1. C<sub>10</sub>H<sub>10</sub>Br<sub>2</sub>N<sub>2</sub> in P-1, triclinic, at a pressure of 2 GPa: EV93 (remark: doubtful) direction-averaged hole mass m<sub>h</sub> (harmonic mean) 3.037 m₀
2. Ge1 Hf2 O8 Si1 in I-4m2, tetragonal: PBEsol+U direction-averaged hole mass m<sub>h</sub> (harmonic mean) 2.642 m₀
3. Ga1 N2 Y1 in P-3m1, trigonal: DFT-LDA direction-averaged hole mass m<sub>h</sub> (harmonic mean) 0.778 m₀
4. NaS in Cmce: WC (remark: doubtful) direction-averaged hole mass m<sub>h</sub> (harmonic mean) 1.478 m₀
5. Cs8 S1 Se1 Te2 in P2/m, monoclinic: vdW-DF-C09 (remark: doubtful) direction-averaged hole mass m<sub>h</sub> (harmonic mean) 2.121 m₀
6. 15R-ZnS in R3m, rhombohedral, +0.75% uniaxial deformation along [0001]: r²SCAN direction-averaged hole mass m<sub>h</sub> (harmonic mean) 0.483 m₀, E<sub>strained</sub> − E<sub>unstrained</sub> 0.386 meV per atom, applied uniaxial stress (σ > 0 for tension) 0.949 GPa [expt.: unstrained ZnS (phase not stated): hole mass = 0.59 m_e]
7. Bi1 Co1 Ti1 in F-43m, cubic: GGA-PBEsol direction-averaged hole mass m<sub>h</sub> (harmonic mean) 0.667 m₀, VRH shear modulus G 59.85 GPa, Young's modulus (Voigt–Reuss–Hill average) 156.8 GPa, c<sub>11</sub> 247.1 GPa, c<sub>12</sub> 83.27 GPa
8. H1 Na1 Se1 in Ama2, orthorhombic: r2SCAN+D3(BJ) (remark: doubtful: it relaxed to a cell whose proportions differ from the given one's by over 8%) direction-averaged hole mass m<sub>h</sub> (harmonic mean) 0.971 m₀, median of the optical transition energies 7.239 eV, ΔE relative to P4/nmm -16.50 meV per atom